DFT (r2SCAN) gives Sc3AsP2 (Pnma, #62) a colour CIELAB (L*) of 70, a colour CIELAB (a*) of 0.00, a colour CIELAB (b*) of 1 and a colour CIELAB (C*) of 2.

DFT (r2SCAN) gives LaNiSi3 (I4mm) a colour CIELAB (L*) of 79, a colour CIELAB (a*) of 0.00, a colour CIELAB (b*) of 1 and a colour CIELAB (C*) of 1.